At the r²SCAN level, a (101)-oriented WCo₅Al₄ surface [P4/mmm, No. 123] (t_film = 10.9 Å) shows a calculated band gap of 0.00 eV. At the r²SCAN level, Pb replacing In in SrAu₂In [R3̄m, No. 166] (1 in every 8 substituted) shows a substitution energy E_sub of 0.53 eV. At the PBEsol level, a (001)-oriented TaW surface [P1̄, No. 2] (t_film = 9.1 Å) shows an E_vac − EF of 4.80 eV. According to HSE12s, Mg3InO [Pm-3m] has a calculated band gap of 0.00 eV. At the r²SCAN level, a neutral La monovacancy in La₂Ir₃RhGe₄ [P4̄m2, No. 115] (periodic cell with 30 atoms) shows a D(E) averaged from about 0.4 eV below to about 0.4 eV above EF of 0.514 states/eV per atom. At the r2SCAN+rVV10 level, the (11-20) surface of LaRuCo2 [R3m] (6.2 Å film) shows a net spin moment of 1.07 μB/atom. At the PBEsol level, HfZrGe₂ [Pmc2₁, No. 26] shows a bulk modulus of 138 GPa. According to r2SCAN+SOC, a (112̄0)-oriented Ti₂CAs surface [R3̄m, No. 166] (t_film = 6.3 Å) (remark: doubtful: it includes the strain energy of another functional's geometry) has a surface energy γ of 1.93 J m⁻². According to r2SCAN+D3(BJ), ZrTiPt₂Se₆Te₂ [Cm, No. 8] has a D(E) averaged from about 0.4 eV below to about 0.4 eV above EF of 0.319 states/eV per atom and a mixing enthalpy with respect to P3m1 ZrPtSe₃Te and P3m1 TiPtSe₃Te of 2.548 meV/atom. According to PBEsol, O replacing B in Pd₅Cu₅B₂ [F4̄3m, No. 216] (1 in every 4 substituted) has a substitution energy E_sub of 0.59 eV. At the r2SCAN+D3(BJ)+SOC level, a sheet of TaSn₃S₂Se₆ [P2/m, No. 10] (1L) (remark: doubtful) shows an E_vac − EF of 5.43 eV. According to BEEF-vdW, the (010) surface of MgRuGa2 [P21/c] (3.7 Å film) (remark: doubtful: it includes the strain energy of another functional's geometry) has a surface energy γ of 1.24 J m⁻².